Task: estimate the RPBE//r2SCAN+rVV10 result for an inhibitor layer of 1,3-dimethylimidazol-2-ylidene (bound by IMe → C5H7N2* + ½ H2) on bare copper(111) (cell footprint 1.48 nm²) (remark: r2SCAN+rVV10 missed its lab check on layers' densities and losses).
Answer: saturation coverage (until sites run out or further molecules gain over 0.8 eV less than the first) 2.7 molecules per nm²

Q: What does optB88-vdW//r2SCAN+rVV10 give for an inhibitor layer of iodoethane (bound by EtI + H* → C2H5* + HI) on a-Si₃N₄ with an areal density of 4.3 per nm² for NH₂ and 4.3 per nm² for NH (cell footprint 1.16 nm²) (remark: r2SCAN+rVV10 missed its lab check on layers' densities and losses; one patch of a glass that a learned potential made; the full layer is unfavourable at 200 °C and 100 Pa; the slab has a lower form; this layer may not form)?
A: The saturation coverage (until sites run out or further molecules gain over 0.5 eV less than the first) is 5.2 molecules per nm².

Task: estimate the optB88-vdW//r2SCAN+rVV10 result for an inhibitor layer of CF3COOH (bound by CF3COOH + OH* → C2O2F3* + H2O) on a-SiO₂ slab with 4.1 surface OH per nm² (cell footprint 1.45 nm²) (remark: r2SCAN+rVV10 missed its lab check on layers' densities and losses; one patch of a glass that a learned potential made; the slab has a lower form).
Answer: saturation coverage (until sites run out or further molecules gain over 0.5 eV less than the first) 3.4 molecules per nm²

Task: estimate the optB88-vdW//r2SCAN+rVV10 result for an inhibitor layer of 1-octanethiol (bound by OctSH → C8H17S* + ½ H2) on bare ruthenium(0001) (cell footprint 1.57 nm²) (remark: r2SCAN+rVV10 missed its lab check on layers' densities and losses).
Answer: saturation coverage (until sites run out or further molecules gain over 2.0 eV less than the first) 5.7 molecules per nm²